formula & system & method & remark & initial-state Bader charge of Ir (no core hole) [e] & Bader atomic charge q(Ir) in the core-hole final state, hole charge counted [e] \\
\hline
Ir(111), with a quarter layer of O in fcc hollows (2×2) & surface Ir atom (bonded to 9 Ir, and to N of the adsorbate; 1.1 Å below the adsorbate-free surface's top heavy atom) beside reacted N2O (split into N2 (on Ir) and O (on Ir)), coverage 0.98 per nm² & r2SCAN on r2SCAN+rVV10 geometries & other products may be lower & 0.15 & -0.01 \\